Computed values

According to r²SCAN+rVV10, BeO(101̄0) deposited on VS₄(111̄) has a work of separation of 0.317 J/m², a shortest distance across of 2.55 Å and an interface dipole of 0.281 eV.
At the r²SCAN+rVV10 level, Bi₃Se₄(0001) deposited on TlSbTe₂(0001) shows a shortest distance across of 3.28 Å and an interface dipole of 0.800 eV.